First-principles data

When Na$_2$O$_4$SiZn (Pc) is calculated with r²SCAN, the G-modulus is 35 GPa and the modulus of elasticity in tension is 91 GPa. When AlO$_6$SnTa (P4$_2$nm) is calculated with r²SCAN, the incompressibility is 230 GPa. When C$_{10}$Rb$_2$Te$_3$ (P2/m) is calculated with r²SCAN+rVV10, the formation enthalpy is -0.24 eV per atom. We ran an optimally tuned hybrid (PBE-based) on K2W2O7 (Cmce) and found that its tuned short-range exact-exchange mixing parameter is 28.6 % and its ⟨r²⟩ − ⟨r⟩² of the Wannier function used for tuning is 1.05 Å². We ran HSE on BiCuLa$_{12}$Mg$_5$O$_{36}$Pt$_5$ (P-1) and found that its bandgap calculated with spin–orbit coupling (SOC) is 1.38 eV. When CoCuTe$_2$ (P3m1) is calculated with r²SCAN+rVV10, the max. atomic moment is 0.72 μB, the μ_0M_s is 0.06 T, the magnitude of the spin polarisation P at the Fermi energy is 30 % and the FM stabilisation energy against the most favourable competing order is 18.9 meV per magnetic atom. We ran r²SCAN+rVV10 on Ag$_2$Se$_4$SiSr (I222) and found that its V/N is 24.6 Å3/atom. We ran the study of a defect (r²SCAN+rVV10, against HSE06's band edges, with one trapped carrier's self-interaction removed) on Cu on Zn's site in ZnIn2Se4 (I-4) and found that its defect formation energy at mid-gap under the most favorable growth conditions is 0.26 eV. When arsenic on the selenium site (As$_\text{Se}$) in Ge$_2$S$_3$Se$_4$Zn$_3$ (C222$_1$) is calculated with the study of a defect (r²SCAN, against HSE06's band edges), the defect formation energy at mid-gap under the most favorable growth conditions is 1.28 eV. When half-Heusler BiMnPt is calculated with r²SCAN+rVV10, the V/N is 21.4 Å3/atom. We ran r²SCAN+rVV10 on As$_2$MgTeY$_2$ (P4/nmm) and found that its net magnetic moment μ is 0.00 μB/atom. When a (11-20) slab of hexagonal GaO$_3$Y (P6$_3$cm) is calculated with r²SCAN, the surface energy is 0.89 J m⁻². We ran r²SCAN on AlCoMo$_4$Ti$_2$ (R-3m) and found that its G-modulus is 78 GPa and its modulus of elasticity in tension is 205 GPa. We ran HSE on AsLaRh$_2$ (Pnma) and found that its computed electronic band gap is 0.00 eV. When C$_5$TaW$_4$ (Amm2) is calculated with r²SCAN, the net magnetic moment μ is 0.00 μB/atom. We ran r²SCAN+rVV10 on Cu$_5$Sb$_2$Sn$_6$ (R-3m) and found that its crystallographic density D$_x$ is 7.82 g/cm³, its cohesive energy of the solid is 3.58 eV per atom and its electronic density of states at the Fermi level N(E$_F$) is 0.379 per eV per atom. We ran r²SCAN on Ca3(PO4)2 (P21/c) and found that its hole self-trapping energy is 1.20 eV, its depth of the hole polaron level is 2.87 eV and its depth of the self-trapped hole level on O is 2.87 eV. We ran band alignment in G0W0 (on r²SCAN's bands) on a (100) slab of O$_{23}$Se$_3$U$_3$V$_2$ (C2) and found that its quasiparticle ionisation energy (IE) from G_0W_0 is 8.38 eV and its G0W0 electron affinity is 4.22 eV. When the (010) surface of LiCaYMoO6 (Pc) is calculated with r²SCAN, the VBM depth below vacuum is 6.48 eV. We ran r²SCAN+rVV10 on As$_8$GdIn$_{23}$Se$_{24}$ (Cm) (remark: the magnetic order is undecided) and found that its net magnetic moment μ is 0.12 μB/atom. We ran r²SCAN on RbCaAu2As2 (P-6m2) and found that its V/N is 26.2 Å3/atom. We ran r²SCAN on a (010) slab of N$_2$O$_7$Ta$_2$Ti$_7$ (Amm2) and found that its work function is 3.90 eV. When Ca$_{12}$H$_4$O$_{20}$Si$_3$ (P-4) is calculated with HSE, the computed electronic band gap is 5.75 eV. When Ba4AlSe5 (P-1) is calculated with r²SCAN+rVV10, the V/N is 34.9 Å3/atom.